Simulation summary

Task: estimate the r2SCAN with independent particles and HSE06's gap, at 589 nm result for CsAlSiO$_4$ (No. 159) (gap: HSE06, wavelength: 589, thickness: 500).
Answer: index of refraction at λ = 589 nm (if hν is below the direct bandgap) 1.59 and birefringence at 589 nm (if below the direct band gap) 0.010

Task: estimate the r2SCAN with independent particles and HSE06's gap, at 589 nm result for 3R-copper aluminum oxide (gap: HSE06, wavelength: 589, thickness: 500).
Answer: index of refraction at λ = 589 nm (if hν is below the direct bandgap) 2.24 and birefringence at 589 nm (if below the direct band gap) 0.367